First-principles data

RhNb3 in Pm-3n, Au at the Rh position, 6.25% Au / DFT (r2SCAN) / mean density of states in a window of roughly ±0.4 eV centred on E_F: 0.844 states/eV per atom
Ni2HfSi2 in P4/nmm, Ti at the Hf position, 1 in 8 / DFT (r2SCAN) / mean density of states in a window of roughly ±0.4 eV centred on E_F: 0.436 states/eV per atom